First-principles data

| Compound | Symmetry | Theory | Maximum zone-centre phonon frequency ω_max of the modelled cell [cm^-1] |
|---|---|---|---|
| BiRbO2 | C2/c | r2SCAN+D3(BJ) | 551.6 |